Computed values

DFT-r2SCAN predicts that tetragonal AlO₄RbSi (I4̄, tetragonal) has a ΔE_f of -3.05 eV/atom. PET-OMAD-S (machine-learned potential) gives monoclinic Cd₇S₂Se₂Te₃ (C2/m, monoclinic) a ΔE_f of -0.38 eV/atom. DFT-PBEsol predicts that tetragonal Al₂Se₆Sr₃ (I4/mmm, tetragonal) has a ΔE_f of -1.40 eV/atom. DFT (LDA) predicts that BaMgAu2Zn2 (P-3m1) (remark: doubtful: it includes the strain energy of another functional's geometry) has a ΔE_f of -0.52 eV/atom. PBEsol+D3(BJ) predicts that rhombohedral Ag₃K₃P₂ (R3̄m, rhombohedral) has a ΔE_f of -0.30 eV/atom. AM05 predicts that MgCdS2 (P-4m2) has a ΔE_f of -0.97 eV/atom. PET-OMat-S (machine-learned potential) gives orthorhombic C₃GeMo₃Sn (Amm2, orthorhombic) a ΔE_f of 0.57 eV/atom. DFT-PBEsol predicts that rhombohedral BePb₃S₃Se (R3m, rhombohedral) has a ΔE_f of -0.41 eV/atom. DFT-r2SCAN predicts that hexagonal CuLiS (P6₃/mmc, hexagonal) has a ΔE_f of -0.82 eV/atom. SOGGA gives orthorhombic Cu₂Y₃ (Cmmm, orthorhombic) a ΔE_f of -0.13 eV/atom. DFT-PBEsol gives orthorhombic CuLu₂O₄ (Cmce, orthorhombic) a ΔE_f of -2.57 eV/atom. DFT-r2SCAN predicts that triclinic AlCu₂S₃SeTl (P1, triclinic) has a ΔE_f of -0.61 eV/atom.